Computed values

orthorhombic ZrTi2N (No. 65); r2SCAN meta-GGA; phonon energy ħω below which 50% of the resistivity ρ(77 K) arises 21 meV
rhombohedral Pt3Sn4 (No. 166); r2SCAN meta-GGA; phonon energy ħω below which 50% of the resistivity ρ(77 K) arises 7.4 meV